compound & space group & method & alloy formation enthalpy from the Cc parent compounds BeSnPAs and MgSnPAs [meV atom⁻¹] \\
\hline
triclinic As$_{2}$BeMgP$_{2}$Sn$_{2}$ & P1 & B3PW91 & 25.44 \\